Computed values

compound  system  theory  remark  shortest Ru_ads–Mo_surf bond distance [Å]  shortest C_ads–Mo_surf bond distance [Å]  shortest H_ads–Mo_surf bond distance [Å]  largest Δd(Ru-C) on adsorption [Å]  largest Δd(C-H) on adsorption [Å]  maximum change in C–C bond length upon adsorption [Å]
(2,4-dimethylpentadienyl)(ethylcyclopentadienyl)ruthenium adsorbed on bare Mo(110)  associative (non-dissociative) adsorption at 0.89 nm⁻²  r2SCAN+rVV10  partly dissociated, with a bond stretched by over 18%  2.62  2.23  1.91  1.073  0.121  0.095